DFT results

Q: What does PBEsol give for tetragonal ordered Hf1.5Ti0.5CN (P4mm)?
A: The softest optical mode frequency at q = 0 (negative if unstable) is 109.8 1/cm.

Q: What does PBEsol give for cubic SrCaZnGa (F-43m)?
A: The Drude ħω_p (rms average over x, y and z) is 4.970 eV, the directionally averaged resistivity–mean free path product is 12.45 10⁻¹⁶ Ω m², the Hill-averaged Poisson ratio is 0.237, the longitudinal sound velocity vl (polycrystalline) is 3.943 km s⁻¹, the transverse wave speed cT in a polycrystalline solid is 2.315 km s⁻¹ and the Debye temperature from elastic constants is 258.6 K.